DFT results

Within HSE06 ΔSCF on r2SCAN geometries, an In atom (neighbours O at 1.99, 2.02, 2.15 and 2.18 Å; nearest metal Zn at 3.09 Å; 1.69 Å from the defect) at an O vacancy (charge +2; the missing O was bonded to 2 In and 1 Zn; nearest metals In at 1.7 Å, In at 2.4 Å, Zn at 2.8 Å, Ga at 3.1 Å and Zn at 3.5 Å) in amorphous mixed oxide of indium, gallium and zinc in the atomic proportions 2:1:2 (remark: not checked against measurements; a learned potential made the glass; without the cell's charged background, about 0.2 eV higher per unit of positive charge) is found to have a core-electron binding energy shift ΔCEBE of In 3d from the In mean in the defect-free film of 0.49 eV.
The metal atom (of those within 4 Å) whose 1s level changes most at an O vacancy (charge +2) in a-InGaZnO₄ obtained at a quenching rate of 3 K ps⁻¹ was studied in LAK ΔSCF on r2SCAN geometries (remark: not checked against measurements; a learned potential made the glass; without the cell's charged background, about 0.2 eV higher per unit of positive charge; some sites include a lasting rearrangement of the glass), where its average In 3d binding energy shift for 15 sites occupied by In, with respect to the In average in the defect-free film equals 0.32 eV, its In 3d binding energy minus its mean value in the defect-free film (minimum over 15 In sites) equals -0.01 eV, its In 3d core-level binding energy shift relative to the In average in the defect-free film (maximum over 15 sites where the atom is In) equals 0.96 eV, its In 3d BE shift vs. the defect-free film's In mean (average of the 5 sites with 4 O as bonded neighbors) equals 0.41 eV, its In 3d BE shift vs. the defect-free film's In mean (average of the 7 sites with 5 O as bonded neighbors) equals 0.27 eV and its In 3d BE shift vs. the defect-free film's In mean (average of the 3 sites with 6 O as bonded neighbors) equals 0.24 eV.
An In atom (with a share of the trapped electrons; neighbours O at 2.05, 2.08 and 2.14 Å; nearest metal In at 2.78 Å; 5.04 Å from the defect) at interstitial H (charge -1; as a hydroxyl; nearest metals Zn at 2.4 Å, In at 2.5 Å, Zn at 2.8 Å, Zn at 2.8 Å and Zn at 2.9 Å) in amorphous In-Zn oxide (In:Zn = 2:1) was studied in HSE06 ΔSCF on r2SCAN geometries (remark: not checked against measurements; a learned potential made the glass; it may ionize in a larger cell; metals trap two of the electrons, and in HSE06 such forms are almost never as stable as charge +1; includes a lasting rearrangement of the glass; without the cell's charged background, about 0.2 eV higher per unit of positive charge), where its core-electron binding energy shift ΔCEBE of In 3d from the In mean in the defect-free film equals -0.07 eV.
An In atom (neighbours O at 2.06, 2.12, 2.14, 2.16 and 2.17 Å; nearest metal In at 3.19 Å) in amorphous ternary oxide containing indium and zinc in a mole ratio of 5 to 1 (non-defective cell, melt-quench realization 3) was studied in LAK ΔSCF on r2SCAN geometries (remark: not checked against measurements; a learned potential made the glass), where its core-electron binding energy shift ΔCEBE of In 3d from the In mean in the defect-free film equals -0.14 eV.
Within HSE06 ΔSCF on r2SCAN geometries, an In atom (with a share of the trapped electrons; neighbours O at 2.20, 2.22, 2.23 and 2.25 Å; nearest metal In at 2.91 Å; 1.82 Å from the defect) at an O vacancy with one H 2.5 Å away (charge -1; as H on metal; the missing O was bonded to 2 In, 1 Ga and 1 Zn; the metals nearest to the vacant site are In at 1.8 Å, In at 1.9 Å, In at 2.7 Å, In at 3.3 Å and Ga at 3.6 Å) in amorphous mixed oxide of indium, gallium and zinc in the atomic proportions 5:1:3 (remark: not checked against measurements; a learned potential made the glass; it may ionize in a larger cell; metals trap two of the electrons, and in HSE06 such forms are almost never as stable as charge +1; without the cell's charged background, about 0.2 eV higher per unit of positive charge) is found to have a core-electron binding energy shift ΔCEBE of In 3d from the In mean in the defect-free film of -0.36 eV.
Within PBEsol ΔSCF on HSE06 geometries, an In atom (bonded to 4 O at 1.98 to 2.32 Å; 2.9 Å from the defect's centre; 1.6 Å into the amorphous SiO2 from the interface) at an O vacancy with added N (charge +5; 0.5 Å into the amorphous InGaZnO4 from the interface) in a stack of amorphous SiO₂/amorphous InGaZnO₄ heterostructure (remark: atoms' shifts narrowly missed their lab check; one small model of the interface; includes a wider rearrangement of the stack; an unsure alignment; atoms move off their sites; the passivant doesn't stay bonded at the defect; includes this model's interface dipole) is found to have an In 3d CLS vs. mean BE inside defect-free a-InGaZnO₄ of 1.91 eV, a ΔE_init(In 3d) relative to the mean binding energy inside defect-free a-InGaZnO₄ of 1.56 eV and an In 3d CLS, screening part (ref. mean line inside defect-free a-InGaZnO₄) of 0.35 eV.
An In substitutional neighboring a lattice vacancy in diamond-cubic germanium in #227 (at the measured lattice, charge -3, atom: In with 6 Ge at 2.82 to 2.83 Å, part of the defect) was studied in HSE06 ΔSCF on r2SCAN geometries (remark: such values missed their lab check, which had only other elements; one k-point can split like atoms by about 0.3 eV), where its In 3d core-level binding energy shift relative to substitutional In on the Ge site in charge state -1 equals -0.02 eV.
Within HSE06 ΔSCF, an In atom (bonded to 3 O at 2.30 to 2.34 Å; 2.8 Å from the defect's centre; 0.1 Å into the amorphous InGaZnO4 from the interface) at an O vacancy (charge 0; 1.9 Å into the amorphous HfO2 from the interface) in a stack of amorphous HfO₂/amorphous InGaZnO₄ heterostructure (remark: atoms' shifts narrowly missed their lab check; one small model of the interface; includes a wider rearrangement of the stack; atoms move off their sites; the carrier is trapped on other atoms nearby) is found to have an In 3d CLS vs. mean BE inside defect-free a-InGaZnO₄ of -0.97 eV.
Within LAK ΔSCF on r2SCAN geometries, an In atom (with a share of the trapped electrons; neighbours O at 2.12, 2.15, 2.22 and 2.25 Å; nearest metal Ga at 2.64 Å; 3.7 Å from the defect) at interstitial H (charge -1; as a hydroxyl; nearest metals Ga at 2.4 Å, Ga at 2.5 Å, Ga at 2.8 Å, In at 2.9 Å and In at 3.2 Å) in amorphous ternary oxide containing indium and gallium in a mole ratio of 1 to 2 (remark: not checked against measurements; a learned potential made the glass; metals trap two of the electrons, and in HSE06 such forms are almost never as stable as charge +1; includes a lasting rearrangement of the glass; without the cell's charged background, about 0.2 eV higher per unit of positive charge) is found to have a core-electron binding energy shift ΔCEBE of In 3d from the In mean in the defect-free film of -0.46 eV.
An In atom (neighbours O at 2.04, 2.13, 2.18, 2.20, 2.33 and 2.63 Å; nearest metal Ga at 3.21 Å) in amorphous mixed oxide of indium, gallium and zinc in the atomic proportions 2:3:1 (non-defective cell, melt-quench realization 4) was studied in r2SCAN ΔSCF (remark: not checked against measurements; a learned potential made the glass), where its core-electron binding energy shift ΔCEBE of In 3d from the In mean in the defect-free film equals 0.09 eV.
Within r2SCAN ΔSCF, an In atom (neighbours O at 2.10, 2.13, 2.17 and 2.20 Å; H at 1.87 Å; nearest metal Ga at 3.24 Å; 1.86 Å from the defect) at an O vacancy holding one H (charge +1; as H on metal; the missing O was bonded to 3 In and 1 Zn; nearest metals In at 2.2 Å, In at 2.5 Å, Zn at 2.5 Å, In at 2.5 Å and In at 3.0 Å) in amorphous In-Ga-Zn oxide (In:Ga:Zn = 1:3:6) (remark: not checked against measurements; a learned potential made the glass; without the cell's charged background, about 0.2 eV higher per unit of positive charge) is found to have a core-electron binding energy shift ΔCEBE of In 3d from the In mean in the defect-free film of 0.35 eV.
An In atom (with a share of the trapped electrons; neighbours O at 2.08, 2.09 and 2.10 Å; nearest metal Zn at 2.60 Å; 1.22 Å from the defect) at an O vacancy (charge 0; the missing O was bonded to 1 In and 2 Zn; nearest metals In at 1.2 Å, Zn at 1.8 Å, Zn at 1.8 Å, In at 3.4 Å and Zn at 3.5 Å) in amorphous ternary oxide containing indium and zinc in a mole ratio of 1 to 1 was studied in LAK ΔSCF on r2SCAN geometries (remark: not checked against measurements; a learned potential made the glass), where its core-electron binding energy shift ΔCEBE of In 3d from the In mean in the defect-free film equals -0.28 eV.
Within r2SCAN ΔSCF, an In atom (neighbours O at 2.07, 2.11, 2.19 and 2.26 Å; H at 1.80 and 2.44 Å; nearest metal Zn at 3.07 Å; 1.8 Å from the defect) at an O vacancy holding two H (charge 0; as two H on metals; the missing O was bonded to 1 In, 1 Ga and 2 Zn; nearest metals In at 2.1 Å, Zn at 2.1 Å, Zn at 2.1 Å, Ga at 2.5 Å and Zn at 3.4 Å) in amorphous In-Ga-Zn oxide (In:Ga:Zn = 1:1:2) (remark: not checked against measurements; a learned potential made the glass) is found to have a core-electron binding energy shift ΔCEBE of In 3d from the In mean in the defect-free film of 0.12 eV.
Within LAK ΔSCF on r2SCAN geometries, an In atom (with a share of the trapped electrons; neighbours O at 2.18, 2.19, 2.22, 2.31 and 2.49 Å; nearest metal Ga at 2.79 Å; 4.82 Å from the defect) at an O vacancy holding one H (charge -1; as H on metal; the missing O was bonded to 1 In and 2 Ga; nearest metals Ga at 1.7 Å, In at 2.0 Å, Ga at 3.0 Å, Ga at 3.5 Å and Ga at 3.5 Å) in amorphous In-Ga oxide (In:Ga = 1:1) (remark: not checked against measurements; a learned potential made the glass; it may ionize in a larger cell; metals trap two of the electrons, and in HSE06 such forms are almost never as stable as charge +1; includes a lasting rearrangement of the glass; without the cell's charged background, about 0.2 eV higher per unit of positive charge) is found to have a core-electron binding energy shift ΔCEBE of In 3d from the In mean in the defect-free film of -0.58 eV.
Within LAK ΔSCF on r2SCAN geometries, an In atom (with a share of the trapped electrons; neighbours O at 2.16, 2.21, 2.24 and 2.25 Å; nearest metal Zn at 2.88 Å; 3.12 Å from the defect) at interstitial H (charge -1; as a hydroxyl; nearest metals Zn at 2.4 Å, Zn at 2.4 Å, In at 2.6 Å, In at 2.7 Å and Zn at 2.7 Å) in amorphous ternary oxide containing indium and zinc in a mole ratio of 1 to 2 (remark: not checked against measurements; a learned potential made the glass; it may ionize in a larger cell; metals trap two of the electrons, and in HSE06 such forms are almost never as stable as charge +1; includes a lasting rearrangement of the glass; without the cell's charged background, about 0.2 eV higher per unit of positive charge) is found to have a core-electron binding energy shift ΔCEBE of In 3d from the In mean in the defect-free film of -0.87 eV.
Within r2SCAN ΔSCF, an In atom (with a share of the trapped electrons; neighbours O at 2.08, 2.16 and 2.19 Å; H at 2.24 Å; nearest metal Zn at 2.56 Å; 1.97 Å from the defect) at an O vacancy with one H 3.7 Å away (charge -1; as H on metal; the missing O was bonded to 2 In and 2 Zn; the metals nearest to the vacant site are Zn at 1.8 Å, In at 2.0 Å, Zn at 2.3 Å, In at 2.7 Å and In at 3.4 Å) in amorphous mixed oxide of indium, gallium and zinc in the atomic proportions 5:1:6 (remark: not checked against measurements; a learned potential made the glass; it may ionize in a larger cell; metals trap two of the electrons, and in HSE06 such forms are almost never as stable as charge +1; without the cell's charged background, about 0.2 eV higher per unit of positive charge) is found to have a core-electron binding energy shift ΔCEBE of In 3d from the In mean in the defect-free film of -0.71 eV.
An In atom (with a share of the trapped electrons; neighbours O at 2.20, 2.22, 2.26, 2.30 and 2.43 Å; nearest metal Ga at 2.76 Å; 2.92 Å from the defect) at interstitial H (charge -1; as a hydroxyl; nearest metals Ga at 2.4 Å, Zn at 2.4 Å, Ga at 2.5 Å, Ga at 2.5 Å and In at 2.8 Å) in amorphous mixed oxide of indium, gallium and zinc in the atomic proportions 1:4:1 was studied in LAK ΔSCF on r2SCAN geometries (remark: not checked against measurements; a learned potential made the glass; metals trap two of the electrons, and in HSE06 such forms are almost never as stable as charge +1; without the cell's charged background, about 0.2 eV higher per unit of positive charge), where its core-electron binding energy shift ΔCEBE of In 3d from the In mean in the defect-free film equals -0.31 eV.
An In atom (with a share of the trapped electrons; neighbours O at 2.08, 2.19, 2.31 and 2.38 Å; nearest metal Ga at 2.71 Å; 3.11 Å from the defect) at an O vacancy holding one H (charge -1; as H on metal; the missing O was bonded to 1 In and 2 Ga; nearest metals Ga at 1.9 Å, In at 2.0 Å, Ga at 2.5 Å, Zn at 2.7 Å and In at 3.1 Å) in amorphous mixed oxide of indium, gallium and zinc in the atomic proportions 1:2:1 was studied in LAK ΔSCF on r2SCAN geometries (remark: not checked against measurements; a learned potential made the glass; metals trap two of the electrons, and in HSE06 such forms are almost never as stable as charge +1; includes a lasting rearrangement of the glass; without the cell's charged background, about 0.2 eV higher per unit of positive charge), where its core-electron binding energy shift ΔCEBE of In 3d from the In mean in the defect-free film equals -0.31 eV.
Within r2SCAN ΔSCF, an In atom (neighbours O at 2.03, 2.04, 2.05 and 2.10 Å; nearest metal Ga at 3.14 Å; 2.17 Å from the defect) at an O vacancy (charge +2; the missing O was bonded to 3 In; nearest metals In at 2.2 Å, In at 2.3 Å, In at 2.4 Å, Ga at 3.6 Å and Ga at 3.8 Å) in amorphous ternary oxide containing indium and gallium in a mole ratio of 3 to 1 (remark: not checked against measurements; a learned potential made the glass; includes a lasting rearrangement of the glass; without the cell's charged background, about 0.2 eV higher per unit of positive charge) is found to have a core-electron binding energy shift ΔCEBE of In 3d from the In mean in the defect-free film of 0.54 eV.
The metal atom (of those within 4 Å) whose 1s level changes most at interstitial H (charge +1) in amorphous mixed oxide of indium, gallium and zinc in the atomic proportions 2:1:1 was studied in HSE06 ΔSCF on r2SCAN geometries (remark: not checked against measurements; a learned potential made the glass; without the cell's charged background, about 0.2 eV higher per unit of positive charge; some sites include a lasting rearrangement of the glass), where its In 3d BE shift vs. the defect-free film's In mean (average of the 11 sites with 5 O as bonded neighbors) equals 0.25 eV.
Within HSE06 ΔSCF on r2SCAN geometries, an In atom (with a share of the trapped electrons; neighbours O at 2.12, 2.14, 2.22 and 2.25 Å; nearest metal In at 3.16 Å; 2.46 Å from the defect) at interstitial H (charge -1; as a hydroxyl; nearest metals In at 2.5 Å, In at 2.7 Å, In at 2.8 Å, In at 2.9 Å and In at 2.9 Å) in amorphous In₂O₃ (remark: not checked against measurements; a learned potential made the glass; it may ionize in a larger cell; metals trap two of the electrons, and in HSE06 such forms are almost never as stable as charge +1; includes a lasting rearrangement of the glass; without the cell's charged background, about 0.2 eV higher per unit of positive charge) is found to have a core-electron binding energy shift ΔCEBE of In 3d from the In mean in the defect-free film of -0.48 eV.
Within LAK ΔSCF on r2SCAN geometries, an In atom (neighbours O at 2.15, 2.19, 2.19, 2.24 and 2.38 Å; H at 1.85 Å; nearest metal Ga at 3.10 Å; 1.85 Å from the defect) at an O vacancy holding one H (charge -1; as H on metal; the missing O was bonded to 1 In and 2 Zn; nearest metals Zn at 1.6 Å, Zn at 1.8 Å, In at 1.8 Å, Zn at 2.8 Å and In at 2.9 Å) in amorphous mixed oxide of indium, gallium and zinc in the atomic proportions 1:1:4 (remark: not checked against measurements; a learned potential made the glass; metals trap two of the electrons, and in HSE06 such forms are almost never as stable as charge +1; without the cell's charged background, about 0.2 eV higher per unit of positive charge) is found to have a core-electron binding energy shift ΔCEBE of In 3d from the In mean in the defect-free film of -0.13 eV.
An In-for-Ga substitution neighboring a Si-for-Ga substitution in wurtzite gallium nitride in #186 (charge +1, atom: In with 4 N at 2.10 to 2.15 Å, part of the defect) was studied in HSE06 ΔSCF on r2SCAN geometries (remark: such values missed their lab check, which had only other elements), where its In 3d core-level binding energy shift relative to substitutional In on the Ga site in charge state 0 equals 0.51 eV.
An In atom (neighbours O at 2.10, 2.12, 2.15 and 2.23 Å; H at 1.84 Å; nearest metal In at 3.17 Å; 1.84 Å from the defect) at an O vacancy holding two H (charge 0; as two H on metals; the missing O was bonded to 3 In and 1 Zn; nearest metals In at 2.2 Å, Zn at 2.2 Å, In at 2.3 Å, In at 2.5 Å and Ga at 3.2 Å) in amorphous mixed oxide of indium, gallium and zinc in the atomic proportions 4:1:1 was studied in LAK ΔSCF on r2SCAN geometries (remark: not checked against measurements; a learned potential made the glass), where its core-electron binding energy shift ΔCEBE of In 3d from the In mean in the defect-free film equals 0.15 eV.
In on Ga's site next to Si on Ga's site in beta-Ga2O3 in C2/m (charge +1, on the Ga site with 6 O at 1.94 to 2.07 Å and the Ga site with 4 O at 1.84 to 1.87 Å, atom: In with 6 O at 2.08 to 2.19 Å, part of the defect) was studied in HSE06 ΔSCF on r2SCAN geometries (remark: such values missed their lab check, which had only other elements), where its In 3d core-level binding energy shift relative to substitutional In on the Ga site in charge state 0 equals 0.50 eV.
Within r2SCAN ΔSCF on HSE06 geometries, an In atom (bonded to 1 N at 2.12 Å and 5 O at 2.17 to 2.45 Å; bonded to the added N; 1.0 Å into the amorphous InGaZnO4 from the interface) at an O vacancy with added N (charge -1; 0.1 Å into the amorphous InGaZnO4 from the interface) in a stack of amorphous Al2O3 on amorphous InGaZnO4 (remark: atoms' shifts narrowly missed their lab check; one small model of the interface; includes a wider rearrangement of the stack) is found to have an In 3d CLS vs. mean BE inside defect-free a-InGaZnO₄ of -0.60 eV.
An In atom (bonded to 6 O at 2.03 to 2.39 Å; 0.9 Å from the defect's centre; 2.3 Å into the amorphous InGa3Zn2O8 from the interface) at a Ga vacancy with added H (charge +1; spin moment 1 μB; 1.4 Å into the amorphous InGa3Zn2O8 from the interface) in a stack of amorphous HfO₂/amorphous InGa₃Zn₂O₈ heterostructure was studied in r2SCAN ΔSCF on HSE06 geometries (remark: atoms' shifts narrowly missed their lab check; one small model of the interface; the mean of any spin-split line; includes a wider rearrangement of the stack; atoms move off their sites; the passivant doesn't stay bonded at the defect), where its In 3d BE shift vs. the same atom without the defect equals 0.07 eV.
Within LAK ΔSCF on r2SCAN geometries, an In atom (with a share of the trapped electrons; neighbours O at 2.14, 2.20 and 2.22 Å; nearest metal Ga at 2.70 Å; 2.21 Å from the defect) at an O vacancy holding one H (charge -1; as H on metal; the missing O was bonded to 1 In and 2 Ga; nearest metals Ga at 1.6 Å, Ga at 2.0 Å, In at 2.2 Å, Ga at 3.3 Å and Ga at 3.3 Å) in amorphous In-Ga oxide (In:Ga = 1:5) (remark: not checked against measurements; a learned potential made the glass; metals trap two of the electrons, and in HSE06 such forms are almost never as stable as charge +1; without the cell's charged background, about 0.2 eV higher per unit of positive charge) is found to have a core-electron binding energy shift ΔCEBE of In 3d from the In mean in the defect-free film of -0.39 eV.
Within LAK ΔSCF on r2SCAN geometries, an In atom (neighbours O at 2.04, 2.10, 2.10, 2.12, 2.37 and 2.50 Å; nearest metal Zn at 3.05 Å; 2.33 Å from the defect) at interstitial H (charge +1; as a hydroxyl; nearest metals In at 2.3 Å, In at 2.5 Å, In at 2.6 Å, Zn at 2.7 Å and In at 2.8 Å) in amorphous mixed oxide of indium, gallium and zinc in the atomic proportions 3:2:1 (remark: not checked against measurements; a learned potential made the glass; without the cell's charged background, about 0.2 eV higher per unit of positive charge) is found to have a core-electron binding energy shift ΔCEBE of In 3d from the In mean in the defect-free film of 0.32 eV.
O on P's site next to P on In's site in zinc-blende InP in F-43m (charge +1, atom: In with 1 O at 2.17 Å and 3 P at 2.55 to 2.58 Å, 2.2 Å from the defect) was studied in HSE06 ΔSCF on r2SCAN geometries (remark: such values missed their lab check, which had only other elements; one k-point can split like atoms by about 0.3 eV), where its In 3d core-level binding energy shift from the defect-free crystal equals 0.40 eV.
Within r2SCAN ΔSCF, an In atom (neighbours O at 2.05, 2.09, 2.15 and 2.18 Å; H at 1.81 Å; nearest metal Zn at 3.08 Å; 1.81 Å from the defect) at interstitial H (charge -1; as H on metal; nearest metals In at 1.8 Å, In at 1.9 Å, In at 3.1 Å, In at 3.3 Å and Ga at 3.4 Å) in amorphous mixed oxide of indium, gallium and zinc in the atomic proportions 3:1:1 (remark: not checked against measurements; a learned potential made the glass; usually not the lowest form at this charge; without the cell's charged background, about 0.2 eV higher per unit of positive charge) is found to have a core-electron binding energy shift ΔCEBE of In 3d from the In mean in the defect-free film of -0.31 eV.
An In atom (with a share of the trapped electrons; neighbours O at 2.12, 2.19, 2.25 and 2.57 Å; nearest metal In at 2.81 Å; 5.16 Å from the defect) at interstitial H (charge -1; as a hydroxyl; nearest metals Ga at 2.4 Å, In at 2.6 Å, Ga at 2.8 Å, In at 3.0 Å and In at 3.1 Å) in amorphous ternary oxide containing indium and gallium in a mole ratio of 2 to 1 was studied in HSE06 ΔSCF on r2SCAN geometries (remark: not checked against measurements; a learned potential made the glass; metals trap two of the electrons, and in HSE06 such forms are almost never as stable as charge +1; without the cell's charged background, about 0.2 eV higher per unit of positive charge), where its core-electron binding energy shift ΔCEBE of In 3d from the In mean in the defect-free film equals -0.52 eV.